* methylated amorphous SiO2 with 2.8 Si-CH3/nm² and 1.4 OH/nm² (model of SiOCH), SiH2I2 adsorbed, surface cell area 1.45 nm²: r2SCAN+rVV10 (remark: one patch of a glass that a learned potential made; the slab may have a lower form) minimum I(molecule)–H(surface) distance 2.76 Å, net Bader charge on the adsorbed molecule 0.07 e
* hydroxylated m-ZrO2(-111) surface (4.5 bridging OH/nm²), reaction O-H* + Mo(NMe2)4 → O-Mo(NMe2)3* + HNMe2 (Mo(NMe2)4 = tetrakis(dimethylamido)molybdenum), 1.33 nm² supercell, gas pressure 10 Pa: transition-state theory on optB88-vdW//r2SCAN+rVV10 (remark: r2SCAN+rVV10 missed its lab check on sticking probabilities; a lower path may exist; its electronic state is in doubt) lg of the reactive collision probability at the surface at 250 °C -2.4
* clean (0001) surface of ruthenium, surface Ru atom (bonded to 9 Ru, and to 2 C of the adsorbate; level with the adsorbate-free surface's top heavy atom; one of 2 alike) beside intact adsorbed Ru(EtCp)2, surface concentration Γ = 0.99 nm⁻²: r2SCAN ΔSCF on r2SCAN+rVV10 geometries (remark: its lab check passed, but had no case like this; at best metastable, as a reacted form is lower) Ru 3d5/2 core-level binding energy (CLBE, Fermi-level reference, aligned to one measured peak) 279.70 eV, Ru 3d5/2 core-level shift with respect to the substrate line -0.29 eV, Ru 3d5/2 CLS in the initial-state approximation, relative to the substrate peak -0.25 eV, final-state contribution to the Ru 3d5/2 core-level shift relative to the substrate peak -0.04 eV
* gas-phase reaction Mo(OH)6 → Mo(OH)5 + OH: a collision-limit estimate on PBE0-D3(BJ) (remark: not checked against measurements) upper limit of log10 k∞ (k∞ in s⁻¹) at 200 °C -3.1, upper limit of log10 k∞ (k∞ in s⁻¹) at 300 °C 0.8, upper limit of log10 k∞ (k∞ in s⁻¹) at 400 °C 3.5
* a single Si adatom on TiN(111), with a full layer of O in the places of the next N: RPBE (remark: the same calculation in r2SCAN+rVV10 missed its lab check on barriers; an idealized termination) Ea for hopping along the fast-diffusion direction 0.227 eV
* pristine NiSi(010) in the Pnma setting with b as the smallest lattice parameter, surface Si atom (bonded to 4 Ni and Si, and to F of the adsorbate; 0.1 Å above the adsorbate-free surface's top heavy atom) beside reacted BF3 (split into BF2 (on Si) and F (on Si)), surface concentration Γ = 0.89 nm⁻²: PBEsol ΔSCF on r2SCAN+rVV10 geometries (remark: its lab check passed, but had no case like this; the thin slab distorts; the surface is metastable, as it has a lower form; other products may be lower) Si 2p3/2 core-level binding energy (CLBE, Fermi-level reference, aligned to one measured peak) 100.17 eV, Si 2p3/2 core-level shift with respect to the substrate line 0.41 eV
* a-InGaZnO (In:Ga:Zn = 3:1:1), Zn atom (bonded to 4 O at 1.95 to 2.02 Å), defect-free quenched configuration #1: r2SCAN with semicore states (remark: such values missed their lab check; a learned potential made the glass) C_Q (e²qQ/h) of ⁶⁷Zn -13.6 MHz
* InGaZnO4 quenched into the amorphous state at 270 K ps⁻¹, O atom (neighbours Ga at 1.89 Å (which has 4 O), In at 2.15 Å (6 O), In at 2.30 Å (5 O), In at 2.37 Å (4 O); 2.45 Å from the defect) at interstitial H (charge -1; as H on metal; nearest metals In at 1.9 Å, In at 1.9 Å, Zn at 2.9 Å, Ga at 3.1 Å and Zn at 3.7 Å): r2SCAN meta-GGA (remark: not checked against measurements; a learned potential made the glass; usually not the lowest form at this charge; without the cell's charged background, about 0.2 eV higher per unit of positive charge; with the core hole its sign may differ) O 1s binding energy shift without final-state effects, relative to the O average in the defect-free film -0.09 eV, initial-state contribution to the O 1s binding energy shift, referenced to the same atom with no defect present -0.47 eV